Computed values

We ran scalar-relativistic PBE0 on the Li + Ar system (two neutral atoms in free space) (lowest electronic state found, relative to the separate atoms) (remark: not checked against measurements) and found that its pair interaction energy at an interatomic distance of 0.6 Å is 110.9 eV, its pair interaction energy at an interatomic distance of 0.7 Å is 74.05 eV, its pair interaction energy at an interatomic distance of 0.8 Å is 52.15 eV, its pair interaction energy at an interatomic distance of 0.9 Å is 36.98 eV, its pair interaction energy at an interatomic distance of 1 Å is 25.79 eV and its pair interaction energy at an interatomic distance of 1.1 Å is 17.65 eV.